- YCo$_2$Ga$_2$ (I4/mmm, No. 139): DFT (r2SCAN) formation energy -0.39 eV atom⁻¹
- CaAgAuSiTe$_3$Se (P1, No. 1): DFT (LDA) (remark: doubtful: it includes the strain energy of another functional's geometry) formation energy -0.39 eV atom⁻¹
- Pb4Zr3O10 (I4/mmm): DFT (r2SCAN) formation energy -2.51 eV atom⁻¹
- Cu2HPSe4 (P1): MS-PBEl (remark: doubtful: it includes the strain energy of another functional's geometry) formation energy -0.02 eV atom⁻¹
- MoRu5CoAl5 (I-4m2): rSCAN (remark: doubtful: it includes the strain energy of another functional's geometry) formation energy -0.62 eV atom⁻¹
- NiCrSb2 (P63/mmc): MACE-MPA-0 (machine-learned potential) (remark: not the ground state) formation energy 0.06 eV atom⁻¹
- SbTlF$_6$ (R$\bar{3}$, No. 148): hybrid DFT (HSE06) (remark: doubtful: it includes the strain energy of another functional's geometry) formation energy -2.34 eV atom⁻¹
- MnFeCo$_4$Ga$_2$ (R$\bar{3}$m, No. 166), R-3m order with 50% unlike pairs: DFT-PBEsol formation energy -0.20 eV atom⁻¹
- SrAu$_3$Ga$_2$ (P6/mmm, No. 191): MS2 formation energy -0.50 eV atom⁻¹
- VNb2Mn3 (I4/mmm): BEEF-vdW formation energy -0.17 eV atom⁻¹
- Ta2NbSiC4 (P3m1): DFT (r2SCAN) formation energy -0.09 eV atom⁻¹
- CsCrP$_2$S$_7$ (C2, No. 5): DFT (LDA) (remark: doubtful: it includes the strain energy of another functional's geometry) formation energy -0.66 eV atom⁻¹
- Ag$_5$Ge (C2/m, No. 12): PET-MAD-S 1.6 (machine-learned potential) formation energy 0.10 eV atom⁻¹
- BaRhSbO$_6$ (P$\bar{3}$1c, No. 163): DFT-PBEsol formation energy -1.62 eV atom⁻¹
- Hf$_2$FeIn (P4/mmm, No. 123): DFT-PBEsol formation energy -0.24 eV atom⁻¹
- Ag$_2$HgSiSe$_4$ (Pmn2$_1$, No. 31): DFT-PBEsol formation energy -0.24 eV atom⁻¹
- Nb$_2$MoAl (Pm$\bar{3}$m, No. 221): PET-MAD-S 1.6 (machine-learned potential) formation energy -0.19 eV atom⁻¹
- Y3MnAl3Si2 (P-62m): MACE-MPA-0 (machine-learned potential) formation energy -0.62 eV atom⁻¹
- MgCoCuZn (Pmmm, No. 47): DFT (r2SCAN) (remark: doubtful: a missing or small moment may come from starting with too little spin, or none) formation energy 0.07 eV atom⁻¹
- ScInAl$_2$N$_4$ (P4/mmm, No. 123): RPA@r2SCAN formation energy -0.97 eV atom⁻¹
- MnPt$_4$Ni$_3$ (I4/mmm, No. 139): PET-OMat-S (machine-learned potential) formation energy -0.21 eV atom⁻¹
- Mg2YBiO6 (R3): DFT-PBEsol formation energy -2.35 eV atom⁻¹
- NiAg6 (I4/mmm): DFT-PBEsol formation energy 0.08 eV atom⁻¹
- MnCr$_4$Ir$_4$ (Imm2, No. 44): MACE-MPA-0 (machine-learned potential) (remark: not the ground state) formation energy -0.10 eV atom⁻¹
- Y$_3$MnAl$_3$Ga$_2$ (P$\bar{6}$2m, No. 189): DFT (r2SCAN) formation energy -0.64 eV atom⁻¹
- V$_2$CrCu (P4/mmm, No. 123): RPA@r2SCAN formation energy 0.09 eV atom⁻¹
- alpha-uranyl oxide (P$\bar{3}$m1, No. 164): DFT-PBEsol formation energy -2.99 eV atom⁻¹; vs experiment: UO3 (γ): formation enthalpy -1223.8 kJ/mol, or -3.171 eV/atom (298.15 K)
- SnGe$_3$S$_4$ (Pmmm, No. 47): DFT (LDA) (remark: doubtful: it includes the strain energy of another functional's geometry) formation energy -0.37 eV atom⁻¹
- Ag$_4$Mg$_5$Ga (P4/mmm, No. 123): SCAN+rVV10 (remark: doubtful: it relaxed to a cell whose proportions differ from the given one's by over 8%) formation energy -0.26 eV atom⁻¹
- BaAg$_2$SiS$_3$Se (Cmm2, No. 35): DFT (LDA) (remark: doubtful: it includes the strain energy of another functional's geometry) formation energy -0.91 eV atom⁻¹
- BaGa$_2$GeO$_6$ (R$\bar{3}$, No. 148), R-3 order with 33% unlike pairs: DFT-PBEsol formation energy -2.09 eV atom⁻¹
- GaAlS$_3$ (Cmc2$_1$, No. 36): r2SCAN+D3(BJ) formation energy -1.10 eV atom⁻¹